| crystal | system | theory | remark | Y 3d5/2 core ionization energy (vacuum-level reference, calibrated using one measured peak) [eV] |
|---|---|---|---|---|
| fluorinated (111) face of bixbyite-structured Y2O3 carrying 9.3 fluorine atoms per square nanometer | surface Y atom (bonded to 3 O and 4 F; 1.2 Å below the surface's top heavy atom; one of 5 alike) | HSE06 ΔSCF on r²SCAN+rVV10 geometries | its lab check passed, but had no case like this; one of several forms of this termination; its calibration, in a metal, may not carry over; less sure for a transition metal in a compound | 162.40 |